crystal, space group, system, theory, average volume per atom [Å^3/atom]
Y2Sc3N5, "C2/m, No. 12", -3% strain applied along the [100] axis, PET-OMAD-S (machine-learned potential), 12.2